Computed values

Q: What does r²SCAN give for the (210) surface of inverse perovskite Nd₃PbN?
A: The specific surface energy is 1.04 J/m².

Task: estimate the r²SCAN result for K2HgSnTe4 (I-42m).
Answer: B0 18 GPa

Q: What does r²SCAN give for Ca₁₆CrSi₇O₃₂ (P1, No. 1)?
A: The atomic volume is 12.4 Å³/atom.

Task: estimate the HSE06 result for Zr₂FeNiSb₂ (R3m, No. 160).
Answer: computed energy gap 1.35 eV